wet-etch step in which H₃PO₄ in water breaks the Si-O bond of the SiO₂ cluster model Si(OH)₃-OSi(OH)₃, no added explicit water, 1 mol L⁻¹ etchant, associative reaction path by LC-ωPBE-D3(BJ)/SMD//B3LYP-D4 (remark: this method missed its lab check; the change with temperature is unreliable) => log10 of the Eyring rate constant per bond (s⁻¹) at 80 °C and 1 M etchant 0.5, log10 of the Eyring rate constant per bond (s⁻¹) at 160 °C and 1 M etchant 0.9
aqueous cleavage of the Si-Cl bond of Si(SiH3)3-Cl (a cluster model of silicon after a halogen's etch) by water (helped by F⁻), extra explicit H2O: 3, etchant: 1 mol/L, pathway: direct, no adduct by r2SCAN-D4/SMD//B3LYP-D4 (remark: this method missed its lab check; the change with temperature is unreliable; another of the molecules may react from a side branch more easily; rough, as its top isn't a saddle) => log10 of the Eyring rate constant per bond (s⁻¹) at 80 °C and 1 M etchant 5.7
the aqueous cleavage of the Si-Si bond of SiF3-SiH2OH (a cluster model of silicon) by HF2⁻, 3 further explicit waters, etchant at 1 mol/L, associative path by r2SCAN-D4/SMD//B3LYP-D4 (remark: this method missed its lab check; the change with temperature is unreliable) => log10 of the Eyring rate constant per bond (s⁻¹) at 80 °C and 1 M etchant 3.5
reaction in which OH⁻, accompanied by N(CH₃)₄⁺, splits the Si–N bond of the silicon nitride model fragment Si(NH₂)F₂-N(SiH₃)₂ in an aqueous medium, 1 M pre-complexed etchant, +3 explicit H2O, associative route by r2SCAN-D4/SMD//B3LYP-D4 (remark: this method missed its lab check; the change with temperature is unreliable; ωB97M-V's Si-N barriers are far below those from measured etch rates) => base-10 logarithm of the per-bond Eyring rate in s⁻¹ at 80 °C and a pre-associated etchant concentration of 1 mol L⁻¹ 4.1
the aqueous oxidation of the Si-H bond of Si(OSiH3)2(SiH3)-H (a cluster model of silicon's native oxide) by H2SO5, 3 further explicit waters, etchant at 1 mol/L, its parts already together, multistep oxidation by LC-ωPBE-D3(BJ)/SMD//B3LYP-D4 (remark: this method missed its lab check; the change with temperature is unreliable) => base-10 logarithm of the per-bond Eyring rate in s⁻¹ at 80 °C and a pre-associated etchant concentration of 1 mol L⁻¹ -7.9, base-10 logarithm of the per-bond Eyring rate in s⁻¹ at 130 °C and a pre-associated etchant concentration of 1 mol L⁻¹ -6.7
NH₃-mediated hydrolytic B-O cleavage of BF₂-OSi(OH)₃ (a cluster representing borosilicate glass) in water, 3 additional explicit water molecules, 1 M etchant, associative mechanism by ωB97M-V/C-PCM//B3LYP-D4 (remark: this method missed its lab check; the change with temperature is unreliable; rough, as its top isn't a saddle) => log10 of the Eyring rate constant per bond (s⁻¹) at 80 °C and 1 M etchant 0.8
the aqueous oxidation of the Si-Si bond of Si(OH)2-Si on an edge of a ten-atom cage cut from silicon and capped with H, as on a (100) face (a cluster model of silicon) by H2SO5, 3 further explicit waters, etchant at 1 mol/L, its parts already together, multistep oxidation by PBE0-D3(BJ)/SMD//B3LYP-D4 (remark: this method missed its lab check; the change with temperature is unreliable) => base-10 logarithm of the per-bond Eyring rate in s⁻¹ at 80 °C and a pre-associated etchant concentration of 1 mol L⁻¹ 0.6, base-10 logarithm of the per-bond Eyring rate in s⁻¹ at 130 °C and a pre-associated etchant concentration of 1 mol L⁻¹ 0.7
Si-O bond breaking by H₃PO₄ (aqueous, SiO_xN_y cluster model Si(OSiH₃)₂(NH₂)-OSiH₃), 3 additional explicit water molecules, 1 M etchant, associative mechanism by LC-ωPBE-D3(BJ)/SMD//B3LYP-D4 (remark: this method missed its lab check; probably overstates the barrier, as another protonated group would leave first; rough, as its top isn't a saddle) => log10 of the Eyring rate constant per bond (s⁻¹) at 25 °C and 1 M etchant 4.0